Calculated properties

Formula  Space group  Theory  PBEsol-1/2 band gap indirectness (E_dir − Eg) [eV]
chalcopyrite MgSiP2  I-42d  PBEsol-1/2  0.00